[HSE06 hybrid DFT] Rb3Ca2SnCl9 (P-3m1): theoretical minimum direct band gap = 4.81 eV, theoretical electronic band gap E_g with SOC included = 4.51 eV, theoretical minimum direct band gap with spin-orbit coupling = 4.69 eV